{"compound": "rhombohedral GeO4Zn2", "space_group": "No. 148", "method": "HSE06 hybrid DFT", "calculated smallest valence-to-conduction band separation at the same k-point [eV]": 4.07, "experimental value": "band gap = 4.68 eV"}
{"compound": "rhombohedral N2NaTa", "space_group": "No. 166", "method": "HSE06 hybrid DFT", "calculated smallest valence-to-conduction band separation at the same k-point [eV]": 2.92, "calculated band gap with SOC [eV]": 2.18}
{"compound": "monoclinic H3LiO6Sn2", "space_group": "No. 8", "method": "r2SCAN+rVV10", "E_f [eV atom⁻¹]": -1.64}
{"compound": "La2Ru3Ge5", "space_group": "Ibam", "system": "(011) surface", "method": "r2SCAN meta-GGA", "E_surf [J/m2]": 1.34}
{"compound": "NiCu17P9", "space_group": "I-4m2", "system": "(211) surface, no spin", "method": "r2SCAN meta-GGA", "E_surf [J/m2]": 1.01}
{"compound": "monoclinic BiO3Sr(010) surface", "space_group": "No. 14", "method": "r2SCAN meta-GGA", "E_surf [J/m2]": 0.71}
{"compound": "hexagonal Cu3O19Ta7", "space_group": "No. 176", "method": "r2SCAN meta-GGA", "E_f [eV atom⁻¹]": -2.67}
{"compound": "rhombohedral C7Pb2Zr8", "space_group": "No. 166", "method": "DFT (PBEsol)", "E_f [eV atom⁻¹]": -0.80}
{"compound": "zinc-blende BeS", "space_group": "F-43m", "system": "P on S's site", "method": "the study of a defect (r2SCAN, against HSE06's band edges, with one trapped carrier's self-interaction removed)", "energy of formation of the defect with the Fermi energy at the gap centre, in the growth limit that favours it [eV]": 1.02}
{"compound": "MnRuOsSn", "space_group": "F-43m", "method": "r2SCAN meta-GGA", "compression modulus [GPa]": 220}
{"compound": "hexagonal O5Ta2", "space_group": "No. 191", "method": "HSE06 hybrid DFT", "magnetization M [μ_B/atom]": 0.00}
{"compound": "rhombohedral AsCuF6", "space_group": "No. 148", "method": "r2SCAN meta-GGA", "modulus of rigidity [GPa]": 11, "tensile modulus [GPa]": 26}
{"compound": "Hf3S4", "space_group": "Cmmm", "method": "r2SCAN meta-GGA", "density [g/cm³]": 8.33, "energy above the lowest-energy combination of other phases [meV/atom]": 99, "cohesive energy per atom [eV atom⁻¹]": 6.06, "density of states at the Fermi level [per eV per atom]": 0.40}
{"compound": "monoclinic AgAu2InO6Sc2", "space_group": "No. 12", "method": "r2SCAN meta-GGA", "modulus of rigidity [GPa]": 39, "tensile modulus [GPa]": 108}
{"compound": "monoclinic HfMgN6Sc4", "space_group": "No. 12", "method": "r2SCAN meta-GGA", "E_f [eV atom⁻¹]": -2.02}
{"compound": "orthorhombic B2Cr3O6", "space_group": "No. 58", "method": "HSE06 hybrid DFT", "largest atomic magnetic moment [μ_B]": 3.17, "saturation magnetisation μ_0M_s [T]": 0.00, "E(lowest non-FM order) − E(FM) [meV per magnetic atom]": -52}
{"compound": "rhombohedral MgNiO8Ti3", "space_group": "No. 166", "method": "r2SCAN+U", "density [g/cm³]": 3.99, "energy above the lowest-energy combination of other phases [meV/atom]": 141}
{"compound": "Pt5SnSi", "space_group": "P4/mmm", "system": "(112) surface", "method": "r2SCAN meta-GGA", "work function Φ [eV]": 5.22}
{"compound": "tetragonal CoGa2Rh", "space_group": "No. 123", "method": "r2SCAN meta-GGA", "largest atomic magnetic moment [μ_B]": 0.98, "saturation magnetisation μ_0M_s [T]": 0.00, "Fermi-level spin polarization magnitude [%]": 0.00, "E(lowest non-FM order) − E(FM) [meV per magnetic atom]": -7}
{"compound": "monoclinic AlGa3O16Sm4Sr4", "space_group": "No. 8", "method": "G₀W₀@r2SCAN", "remark": "4f levels left out", "calculated Eg^QP (G₀W₀) [eV]": 6.26}
{"compound": "rhombohedral GaSiTe", "space_group": "No. 166", "method": "r2SCAN meta-GGA", "ε∞ (r2SCAN)": 9.37}
{"compound": "orthorhombic FePt2V", "space_group": "No. 59", "system": "neutral iron vacancy, Fe-rich", "method": "r2SCAN meta-GGA", "energy of formation [eV]": 1.95}
{"compound": "RbLa4InTe4", "space_group": "P2/m", "system": "(10-2) surface", "method": "DFT (PBEsol)", "E_surf [J/m2]": 0.45}
{"compound": "LiMg2Hf2TaN6", "space_group": "Fddd", "method": "an optimally tuned hybrid with spin-orbit coupling", "calculated E_gap [eV]": 1.46}
{"compound": "orthorhombic ordered In1.5Al0.5O3", "space_group": "No. 33", "method": "r2SCAN meta-GGA", "calculated E_gap [eV]": 2.20}
{"compound": "NaNbSe2", "space_group": "P63/mmc", "method": "HSE06 hybrid DFT", "calculated E_gap [eV]": 1.01}
{"compound": "Cu2Ni2TeO6", "space_group": "C2/m", "method": "r2SCAN+U", "E_f [eV atom⁻¹]": -1.04}
{"compound": "tetragonal ordered Hf0.5Zr0.5C(001) surface", "space_group": "No. 141", "method": "r2SCAN meta-GGA", "E_surf [J/m2]": 1.78}
{"compound": "KZr2BO2", "space_group": "P-3m1", "method": "r2SCAN meta-GGA", "volume per atom [Å3/atom]": 14.6}
{"compound": "tetragonal As16Mg4MoSn6Zn5", "space_group": "No. 81", "method": "r2SCAN+rVV10", "volume per atom [Å3/atom]": 25.5}
{"compound": "tetragonal GaP3Si2", "space_group": "No. 83", "method": "HSE06 hybrid DFT", "calculated E_gap [eV]": 1.11}
{"compound": "cubic GeTc(110) surface", "space_group": "No. 198", "method": "r2SCAN meta-GGA", "work function Φ [eV]": 4.84}